compound	symmetry	case	experimental value	theory	remark	result
Hf3TiRh4As4	No. 6	in the Hf3TiRh4Si4 lattice	-	r2SCAN+SOC	doubtful: the average over energy may be far from the value at the Fermi level itself, and can even change the other way	near-Fermi-level density of states (DOS, window half-width ≈ 0.4 eV) 0.266 states/eV per atom
Ag6Cu3AlIn2	No. 12	-	-	DFT (LDA)	-	near-Fermi-level density of states (DOS, window half-width ≈ 0.4 eV) 0.288 states/eV per atom
Hf2NbVN4	No. 2	P-1 configuration, 80% heteroatomic pairs	-	hybrid DFT (HSE06)	-	near-Fermi-level density of states (DOS, window half-width ≈ 0.4 eV) 0.113 states/eV per atom
Co4CO	No. 43	-	-	DFT (r2SCAN)	-	near-Fermi-level density of states (DOS, window half-width ≈ 0.4 eV) 0.772 states/eV per atom; spin polarization near E_F -66.89 %; maximum local spin moment 1.718 μB
Si3C2Sn	No. 156	external pressure of 12 GPa	-	hybrid DFT (HSE06)	-	near-Fermi-level density of states (DOS, window half-width ≈ 0.4 eV) 0.095 states/eV per atom
InAl2B5N8	No. 156	-	-	LDA (VWN)	-	near-Fermi-level density of states (DOS, window half-width ≈ 0.4 eV) 0.189 states/eV per atom
LaCu2AsP	No. 63	-	-	DFT (LDA)	-	near-Fermi-level density of states (DOS, window half-width ≈ 0.4 eV) 0.374 states/eV per atom
TiSn2Pt2Te10	No. 156	-	-	mBEEF	-	near-Fermi-level density of states (DOS, window half-width ≈ 0.4 eV) 0.436 states/eV per atom
AlB2-type vanadium diboride	-	in the MnB2 lattice	-	DFT (PBEsol)	-	near-Fermi-level density of states (DOS, window half-width ≈ 0.4 eV) 0.356 states/eV per atom
TiPdGe	No. 62	(100) biaxial strain, ε = -1%	-	DFT (PBEsol)	-	near-Fermi-level density of states (DOS, window half-width ≈ 0.4 eV) 0.447 states/eV per atom; ΔE vs. the undeformed cell 2.876 meV per atom; mean biaxial stress (tension positive) -3.008 GPa
Ag4In3Sn3	No. 13	-	-	HISS	-	near-Fermi-level density of states (DOS, window half-width ≈ 0.4 eV) 0.322 states/eV per atom
Nb4Mn4Ni4Al3Ga	No. 215	-	-	TM	doubtful: the cell isn't fully relaxed	near-Fermi-level density of states (DOS, window half-width ≈ 0.4 eV) 0.792 states/eV per atom
As8Te3	No. 166	-	-	DFT (LDA)	doubtful: the k-mesh, or the interpolation on it, may be too coarse	near-Fermi-level density of states (DOS, window half-width ≈ 0.4 eV) 0.176 states/eV per atom
Mo2WVSe5Te3	Pm	at 6 GPa	-	rev-vdW-DF2	doubtful: the average over energy may be far from the value at the Fermi level itself, and can even change the other way	near-Fermi-level density of states (DOS, window half-width ≈ 0.4 eV) 0.367 states/eV per atom
CrTa4ZrB6	P2/m	-	-	DFT (PBEsol)	-	near-Fermi-level density of states (DOS, window half-width ≈ 0.4 eV) 0.289 states/eV per atom; G_H 153.2 GPa; Young's modulus (Voigt–Reuss–Hill average) 380.1 GPa; Poisson's ratio (Hill) 0.240; longitudinal acoustic velocity (polycrystalline average) 6.375 km s⁻¹; v_t (polycrystal) 3.727 km s⁻¹
murchisite (Cr5S6)	-	-	ordered moment 2.98 μB (for Cr, 4.2 K, Cr I site)	OFR2	not the ground state	near-Fermi-level density of states (DOS, window half-width ≈ 0.4 eV) 0.458 states/eV per atom; spin polarization near E_F 44.86 %; maximum local spin moment 3.558 μB
WFeB2	No. 62	-	-	TASK	-	near-Fermi-level density of states (DOS, window half-width ≈ 0.4 eV) 0.413 states/eV per atom
Ge10Sn3SiC2	No. 8	-	-	WC	-	near-Fermi-level density of states (DOS, window half-width ≈ 0.4 eV) 0.155 states/eV per atom
CrAu3	No. 139	-	-	DFT (LDA)	-	near-Fermi-level density of states (DOS, window half-width ≈ 0.4 eV) 0.352 states/eV per atom; G_H 52.80 GPa; Young's modulus (Voigt–Reuss–Hill average) 144.3 GPa; maximum local spin moment 3.473 μB; E_MAE (easy axis > 0) 0.468 meV per atom; volumetric magnetocrystalline anisotropy K_mc (positive for easy axis, negative for easy plane) 4.734 MJ/m³
arsenic monosulfide (AsS)	No. 36	external pressure of 4.5 GPa	-	rev-vdW-DF2	doubtful: it relaxed to a cell whose proportions differ from the given one's by over 8%	near-Fermi-level density of states (DOS, window half-width ≈ 0.4 eV) 0.342 states/eV per atom
TiNbSi4	No. 12	+3% biaxial strain parallel to (001), zero out-of-plane strain	-	DFT (r2SCAN)	-	near-Fermi-level density of states (DOS, window half-width ≈ 0.4 eV) 0.419 states/eV per atom; mean biaxial stress (tension positive) 8.293 GPa
Co12PdRu3	P-6m2	-	-	DFT (PBEsol)	-	near-Fermi-level density of states (DOS, window half-width ≈ 0.4 eV) 1.169 states/eV per atom; spin polarization near E_F -15.48 %; maximum local spin moment 1.620 μB
Ni6CuAgGa4	I4/mmm	-	-	DFT (r2SCAN)	-	near-Fermi-level density of states (DOS, window half-width ≈ 0.4 eV) 0.478 states/eV per atom; G_H 45.37 GPa; Young's modulus (Voigt–Reuss–Hill average) 125.0 GPa; elastic constant C11 267.9 GPa; elastic constant C12 79.08 GPa; elastic constant C13 164.0 GPa
BaPdRhGe2	No. 22	-	-	DFT (r2SCAN)	-	near-Fermi-level density of states (DOS, window half-width ≈ 0.4 eV) 0.519 states/eV per atom
TaWB	P4/mbm	-	-	DFT (PBEsol)	-	near-Fermi-level density of states (DOS, window half-width ≈ 0.4 eV) 0.415 states/eV per atom; G_H 181.3 GPa; Young's modulus (Voigt–Reuss–Hill average) 451.9 GPa; elastic constant C11 553.8 GPa; elastic constant C12 134.8 GPa; elastic constant C13 200.4 GPa
Fe4N3	I4/mmm	spins ferromagnetic	-	rMS-RPBEl	-	near-Fermi-level density of states (DOS, window half-width ≈ 0.4 eV) 0.878 states/eV per atom; spin polarization near E_F -55.46 %; maximum local spin moment 1.978 μB
Pd6AlSn	No. 38	-	-	DFT (PBEsol)	-	near-Fermi-level density of states (DOS, window half-width ≈ 0.4 eV) 0.643 states/eV per atom
Ca8InN4	R-3m	-	-	TM	doubtful: the average over energy may be far from the value at the Fermi level itself, and can even change the other way	near-Fermi-level density of states (DOS, window half-width ≈ 0.4 eV) 0.402 states/eV per atom
HfTiCr4	No. 51	-	-	hybrid DFT (HSE06)	-	near-Fermi-level density of states (DOS, window half-width ≈ 0.4 eV) 0.432 states/eV per atom
Ti8AgPdZn2	No. 139	+0.5% [001] uniaxial strain	-	DFT (PBEsol)	-	near-Fermi-level density of states (DOS, window half-width ≈ 0.4 eV) 0.779 states/eV per atom; ΔE vs. the undeformed cell 0.032 meV per atom; tension-positive uniaxial stress 0.251 GPa
Ti2Ru4Ni2Al3Si	No. 107	(001) biaxial strain, ε = -3%	-	DFT (r2SCAN)	-	near-Fermi-level density of states (DOS, window half-width ≈ 0.4 eV) 0.408 states/eV per atom; ΔE vs. the undeformed cell 34.75 meV per atom; mean biaxial stress (tension positive) -14.36 GPa
NiWSe4	No. 13	-1.5% [100] uniaxial strain	-	HISS	-	near-Fermi-level density of states (DOS, window half-width ≈ 0.4 eV) 0.464 states/eV per atom